Within MACE-MPA-0 (machine-learned potential), Cs2Ca2PAs (P4mm) (at the lattice parameters of Cs2Sr2PAs) is found to have a bulk elastic modulus of 11 GPa.